Calculated properties

bare Mo(110) slab, C atom (bonded to H and 2 C, and to Mo of the surface; C-C 1.45 Å, C-surface Mo 2.20 Å; one of 3 alike) of intact adsorbed aniline, adsorption density 0.89 nm⁻² by RPBE ΔSCF on r2SCAN+rVV10 geometries (remark: its lab check passed, but had no case like this) → C 1s XPS peak position on a Fermi-referenced binding-energy scale calibrated with one measured line 284.29 eV
MoP (P-6m2), free-standing 0.8 nm thick (0001) film, 5 atomic layers, both faces P-terminated, 300 K, current along [11-20] by DFT (r2SCAN) (remark: not checked against measurements) → G_ball/W (ΔEF = -0.2 eV) 11.3 G₀/nm, G_ball/W (ΔEF = -0.1 eV) 11.1 G₀/nm, G_ball/W (ΔEF = +0.1 eV) 5.73 G₀/nm, G_ball/W (ΔEF = +0.2 eV) 4.14 G₀/nm